Calculated properties

At the PBE0@PBE level, a thin (001)-oriented layer of SnO2 (thickness ~8 Å, Hf replacing the outermost Sn atoms) shows a conduction band minimum below the vacuum level of 2.71 eV.
Experiment gives TiO2 (rutile, P42/mnm) an electron affinity of 4 eV (single crystal, vacuum-reduced n-type, derived using Au work function 4.9 eV, Au Schottky barrier height). According to HSEsol, the (001) surface of rutile TiO2 (P42/mnm) (7.4 Å film) has a conduction band minimum below the vacuum level of 3.71 eV.